1. α-SnO, nearest-neighbor In_Sn–In_Sn pair: HSE E_bind (isolated defects minus complex) for In_Sn⁻¹ + In_Sn⁻¹ + 2 h⁺ -> (In_Sn–In_Sn)⁰ 0.63 eV, E_bind (isolated defects minus complex) for In_Sn⁻¹ + In_Sn⁻¹ + h⁺ -> (In_Sn–In_Sn)⁻¹ 0.30 eV, E_bind (isolated defects minus complex) for In_Sn⁻¹ + In_Sn⁻¹ -> (In_Sn–In_Sn)⁻² -0.17 eV
2. monoclinic HfO₂, nearest-neighbor Ca_Hf–Hᵢ pair: HSE (remark: the host may rearrange around Ca_Hf–H_i(+2); the host may rearrange around Ca_Hf(0)) E_bind (isolated defects minus complex) for Fermi level at the host's own trapped hole's level 0.37 eV
3. wurtzite GaN, nearest-neighbor Sc_Ga–Gaᵢ pair: HSE (remark: Sc_Ga–Ga_i(+3) has rearranged away from the named sites) E_bind (isolated defects minus complex) for Fermi energy at the valence band edge 1.38 eV, E_bind (isolated defects minus complex) for Fermi energy at mid-gap 1.38 eV
4. HfSiO₄ in I4₁/amd, nearest-neighbor P_Si–Va_Hf pair: PBE0 (remark: the host may rearrange around P_Si–v_Hf(+2); P_Si–v_Hf can rearrange into a lower defect; the host may rearrange around v_Hf(+1)) E_bind (isolated defects minus complex) for P_Si⁺¹ + Va_Hf⁺¹ -> (P_Si–Va_Hf)⁺² 0.35 eV
5. zinc-blende SiGe in F-43m, P on Si's site next to a vacancy of Si, an ordered alloy: r²SCAN (remark: P_Si–v_Si(+1) can rearrange into a lower defect; P_Si–v_Si can rearrange into a lower defect; P_Si(+1) can rearrange into a lower defect) E_bind (isolated defects minus complex) for P_Si⁺¹ + Va_Si⁰ -> (P_Si–Va_Si)⁺¹ 0.20 eV
6. corundum (Al₂O₃), nearest-neighbor N_O–Y_Al pair: HSE E_bind (isolated defects minus complex) for Fermi energy at mid-gap -0.23 eV, E_bind (isolated defects minus complex) for Fermi energy at the conduction band edge -0.23 eV, E_bind (isolated defects minus complex) for neutral defects 0.11 eV
7. bixbyite In₂O₃ in Ia3̄, nearest-neighbor Ge_In–Mo_In pair: PBE0 E_bind (isolated defects minus complex) for Ge_In⁺¹ + Mo_In⁺³ -> (Ge_In–Mo_In)⁺⁴ -0.68 eV, E_bind (isolated defects minus complex) for Ge_In⁺¹ + Mo_In⁺² -> (Ge_In–Mo_In)⁺³ -0.47 eV
8. 4H-SiC, nearest-neighbor Cl_C–Fᵢ pair: HSE E_bind (isolated defects minus complex) for Cl_C⁺³ + Fᵢ⁻¹ -> (Cl_C–Fᵢ)⁺² 2.12 eV, E_bind (isolated defects minus complex) for Cl_C⁺² + Fᵢ⁻¹ -> (Cl_C–Fᵢ)⁺¹ 1.69 eV, E_bind (isolated defects minus complex) for Cl_C⁺¹ + Fᵢ⁻¹ -> (Cl_C–Fᵢ)⁰ 1.37 eV, E_bind (isolated defects minus complex) for Cl_C⁰ + Fᵢ⁻¹ -> (Cl_C–Fᵢ)⁻¹ 0.91 eV